Calculated properties

Task: estimate the HSE06 on r²SCAN+rVV10 geometries result for an SnS-type monolayer of SnSe (at -4% biaxial strain, relaxed from a polar start) (remark: not checked against measurements).
Answer: 2D polarisation P∥ parallel to the layer 247 pC/m and effective charge per metal atom averaged over the polar displacement 5.3 e

Task: estimate the HSE06 on r²SCAN+rVV10 geometries result for a two-dimensional GeSe monolayer with the SnS-type lattice (biaxial strain of +4%, optimized from a polar starting geometry) (remark: not checked against measurements).
Answer: 2D polarisation P∥ parallel to the layer 467 pC/m and effective charge per metal atom averaged over the polar displacement 3.9 e

Q: What does HSE06 on r²SCAN+rVV10 geometries give for an SnS-type monolayer of SnTe (at -2% strain along the armchair axis with the other axis held, relaxed from a polar start) (remark: not checked against measurements)?
A: The 2D polarisation P∥ parallel to the layer is 150 pC/m and the effective charge per metal atom averaged over the polar displacement is 6.8 e.

Task: estimate the HSE06 on r²SCAN+rVV10 geometries result for a two-dimensional NbOCl₂ monolayer with the NbOI₂-type lattice (biaxial strain of +2%, optimized from a polar starting geometry) (remark: not checked against measurements).
Answer: 2D polarisation P∥ parallel to the layer 191 pC/m and effective charge per metal atom averaged over the polar displacement 8.9 e

Task: estimate the r²SCAN result for a two-dimensional GeS monolayer with the SnS-type lattice (biaxial strain of -4%, optimized from a polar starting geometry) (remark: not checked against measurements; the polarization's branch is taken from another method).
Answer: 2D polarisation P∥ parallel to the layer 583 pC/m and effective charge per metal atom averaged over the polar displacement 4.4 e